HSE06 hybrid DFT run on In7As3Te6 in F222 finished: magnetization M = 0.00 μB/atom
DD-r²SCANH with spin-orbit coupling run on Zn(OH)2·H2O in P1 finished: theoretical band gap Eg = 7.83 eV
HSE06 hybrid DFT run on rock-salt FeN finished: theoretical minimum direct energy gap = 1.26 eV
r2SCAN meta-GGA run on GeSiO4 in Cmmm finished: cell volume per atom = 8.5 Å³ per atom